DFT results

When wurtzite AlN with 16.7% Sc on the cation sublattice ((0001) layer biaxially strained by +1%, one Al$_{40}$Sc$_{8}$N$_{48}$ quasirandom cell, no configurational averaging) is calculated with DFT-r2SCAN (remark: not checked against measurements), the ε$_{⊥}$^S (static, E ⊥ c) is 8.80 and the clamped static relative permittivity along the c axis is 11.40.
We ran DFT-HSE06 on wurtzite-type ZnO with lithium substituted on 8.33% and indium on 8.33% of the cation sites (no applied stress, one SQS realization with cell contents Zn$_{40}$Li$_{4}$In$_{4}$O$_{48}$) (remark: not checked against measurements) and found that its ε$_{⊥}$^S (static, E ⊥ c) is 8.49 and its clamped static relative permittivity along the c axis is 10.21.
We ran DFT-PBEsol on wurtzite GaN with Y on 33.3% of the cation sites ((0001) film at +3% biaxial strain, one quasi-random Ga32Y16N48 cell) (remark: not checked against measurements) and found that its ε$_{⊥}$^S (static, E ⊥ c) is 13.31 and its clamped static relative permittivity along the c axis is 18.13.
We ran r2SCAN+rVV10 on w-AlN with 25% of the cation sites occupied by Mg and 25% by Zr (dopants in fully substituted c-axis columns) (Al$_{24}$Mg$_{12}$Zr$_{12}$N$_{48}$ cell at its equilibrium lattice parameters) and found that its ε$_{⊥}$^S (static, E ⊥ c) is 9.73 and its clamped static relative permittivity along the c axis is 16.89.
We ran DFT (LDA) on wurtzite AlN with Y on 16.7% of the cation sites, with the dopants filling whole columns along c (stress-free, Al40Y8N48 cell) and found that its ε$_{⊥}$^S (static, E ⊥ c) is 9.61 and its clamped static relative permittivity along the c axis is 11.50.
When wurtzite GaN with 16.7% Y on the cation sublattice (no applied stress, one SQS realization with cell contents Ga$_{40}$Y$_{8}$N$_{48}$) is calculated with DFT-HSE06 (remark: not checked against measurements), the ε$_{⊥}$^S (static, E ⊥ c) is 10.26 and the clamped static relative permittivity along the c axis is 12.24.
When Al$_{0.75}$Sc$_{0.25}$N in the wurtzite structure with 4.17% of its cations and 4.17% of its nitrogen atoms removed to form compensating vacancies (no applied stress, one SQS realization with cell contents Al$_{34}$Sc$_{12}$N$_{46}$) is calculated with DFT (LDA), the ε$_{⊥}$^S (static, E ⊥ c) is 9.59 and the clamped static relative permittivity along the c axis is 15.45.
We ran DFT (LDA) on wurtzite-type AlN with magnesium substituted on 8.33% and hafnium on 8.33% of the cation sites ((0001) layer biaxially strained by +1%, one Al$_{40}$Mg$_{4}$Hf$_{4}$N$_{48}$ quasirandom cell, no configurational averaging) (remark: not checked against measurements) and found that its ε$_{⊥}$^S (static, E ⊥ c) is 8.81 and its clamped static relative permittivity along the c axis is 11.69.